HSE06 run on diamond (C), Mn on C's site, charge 0, spin 1/2, about D2d symmetry, nucleus: C with 4 C at 1.51 to 1.55 Å, 2.56 Å from the atom with the most spin, mean of 8 alike finished: isotropic HFCC for ¹³C = 5.16 MHz, anisotropic ¹³C HFC A_aniso (A∥ = A_iso + 2A_aniso) = 1.41 MHz, ∫(ρ↑ − ρ↓) dV over the atom's Voronoi cell = 0.004 electrons, s contribution to the site's PAW-sphere spin magnetisation = 0.001 electrons, spin-up minus spin-down p occupation in the atom's PAW sphere = 0.003 electrons
HSE06 run on 4H-CSi [No. 186], beryllium–phosphorus complex (BeSi–PC), 4H polytype, charge 0, spin 1/2, on the hexagonal site of Si and the quasi-cubic site of C, about C1 symmetry, nucleus: C with 1 Be at 1.81 Å and 3 Si at 1.85 to 1.86 Å, 2.95 Å from the atom with the most spin finished: isotropic HFCC for ¹³C = 12.9 MHz, anisotropic ¹³C HFC A_aniso (A∥ = A_iso + 2A_aniso) = 7.40 MHz, ∫(ρ↑ − ρ↓) dV over the atom's Voronoi cell = 0.070 electrons, s contribution to the site's PAW-sphere spin magnetisation = 0.003 electrons, spin-up minus spin-down p occupation in the atom's PAW sphere = 0.041 electrons